According to PBEsol ΔSCF on r2SCAN geometries, an O atom (bonded to 4 Zr at 2.16 to 2.46 Å; 2.8 Å from the defect's centre; 4.4 Å into the monoclinic ZrO2(010) from the electrode's outer plane) at Cl on O's site (2.1 Å into the monoclinic ZrO2(010) from the electrode's outer plane) in a stack of monoclinic ZrO2(010) sandwiched between TiN(001) electrodes with an excess of 5.5 O atoms/nm² (remark: atoms' shifts narrowly missed their lab check; one small model of the interface) has a core-level O 1s binding-energy shift (relative to the same atom without the defect) of -0.28 eV, an initial-state part of the O 1s shift (relative to the same atom without the defect) of -0.20 eV and a final-state (screening) part of the O 1s shift (relative to the same atom without the defect) of -0.08 eV.

According to CCSD(T)//ωB97X-D3(BJ), the homogeneous gas-phase protolytic reaction between SiF4 and N2H4 producing SiF3NHNH2 and HF (remark: the same calculation in ωB97M-V missed its lab check on activation energies) has an activation enthalpy at 298 K (from separated reactants, singlet path) of 114.4 kJ/mol.

According to LAK on r2SCAN geometries, an In atom (bonded to 6 O; 3.74 Å from the defect) at an O vacancy holding one H (charge -1; as H on metal; the missing O was bonded to 3 In; nearest metals In at 1.8 Å, In at 1.9 Å, In at 2.1 Å, Ga at 3.5 Å and In at 3.7 Å) in In-Ga-Zn oxide (amorphous, 3:1:1 metal atomic ratio) (remark: such values missed their lab check, which had only other elements; a learned potential made the glass; it may ionize in a larger cell; metals trap two of the electrons, and in HSE06 such forms are almost never as stable as charge +1) has a quadrupole coupling C_Q of ¹¹⁵In of -123 MHz.

At the r2SCAN+rVV10 level, an unsupported 6-cation-layer HfO2 (001) slab cleaved from the monoclinic P21/c phase (with 2 HCl taken up on each face per 26 Å² cell) (remark: not checked against measurements; sensitive to the arrangement of H) shows a magnitude of the difference between its faces' vacuum levels of 0.00 eV and a change in ionisation energy from the bare film (from the bulk band edge, mean of both faces) of 1.17 eV.